| Compound | System | Method | Remark | Result |
|---|---|---|---|---|
| amorphous Ga-Zn oxide (Ga:Zn = 5:1) | O atom (bonded to 2 Ga and 1 Zn at 1.82 to 2.00 Å) (the lower in coupling of 2 such), defect-free, quenched sample 8 | r2SCAN with semicore states | such values missed their lab check; a learned potential made the glass | ¹⁷O C_Q 5.31 MHz |
| unpassivated Si(111) surface in the 2×2 adatom–rest-atom structure | surface Si atom (bonded to 3 Si, and to B of the adsorbate; 1.2 Å below the adsorbate-free surface's top heavy atom) beside reacted BCl3 (split into BCl2 (on Si) and Cl (on Si)), at a coverage of 0.65/nm² | r2SCAN on r2SCAN+rVV10 geometries | the real surface's full reconstruction is left out; other products may be lower | initial-state Bader charge of Si (no core hole) 0.53 e; atoms-in-molecules (AIM) charge on Si with the core vacancy present and its charge counted -1.10 e |
| gas-phase oxidative addition NbHCp2 + HCl → NbH2Cp2Cl | - | ωB97X-D3(BJ) | - | q_Hirshfeld(Nb) in the first reactant 0.39 e; separation between the Cl and H atoms of the second reactant's reacting bond 1.28 Å; Mayer bond index for the Cl-H bond that reacts in the second reactant 0.99; Hirshfeld charge on Cl in the second reactant -0.13 e |
| amorphous InGaZnO4 of low density (5.24 g/cm³) | O atom (neighbours Ga at 1.83 Å (which has 4 O), Zn at 1.99 Å (4 O), In at 2.04 Å (5 O)), defect-free, quenched sample 7, rearranged to a lower form, 1 eV broadening, energy scale calibrated to ZnO's measured peak | r2SCAN with a full core hole | not checked against measurements; a learned potential made the glass | O K-edge XAS peak cross-section (1st of 3 peaks) 0.94 Mb; σ_abs at O K-edge peak 2 of 3 0.78 Mb; O K-edge XAS peak height (absolute cross section, 3rd of 3 peaks) 0.66 Mb |
| 8-formula-unit SrTiO3 perovskite supercell with 6 Ca substituted for Sr and 6 Zr for Ti | one SQS realization, zero-stress geometry, s.g. P1, a ≤ b ≤ c in pseudocubic notation | DFT-LDA | not checked against measurements; the perovskite cell's tilts and polarity may come from its cation order; omits the quantum motion that keeps real SrTiO3 non-polar; includes local shifts around the defects | site-averaged Ti polar displacement δa 0.045 Å; average b-axis polar displacement of titanium atoms 0.032 Å; c component of the average Ti polar displacement 0.125 Å |
| 4H-SiC | vacancy–Si defect pair (VC–SiC), first defect on the hexagonal (h) and second on the cubic (k) C site, net magnetic moment 0 μB when the charge is 0 and 1 μB when it is -1 | DD-r2SCAN | - | E(0/1−) - E_VBM 2.83 eV; E_CBM - E(0/1−) 0.67 eV |
| α-In2Se3-structured Al2Se3 single layer | in a form with sixfold metals and the middle anion centred (AbCaB), on its own relaxed lattice | r2SCAN+rVV10 | not checked against measurements | energy relative to the polar form 225.10 meV per 5-atom cell |
| α-Ga2O3 | Cr incorporated on the Ga sublattice (CrGa), defect conc. 1E20/cm³, zero charge, 3 unpaired e⁻, directional avg. | r2SCAN + T-matrix and Boltzmann transport | this method missed its lab check; leaves out scattering by the defect's spin or reorientation | lattice thermal conductivity at 300 K with a boundary scattering length of 20 nm 5.85 W/mK; lattice thermal conductivity at 300 K with a boundary scattering length of 100 nm 9.10 W/mK; lattice thermal conductivity at 300 K with a boundary scattering length of 1000 nm 13.5 W/mK |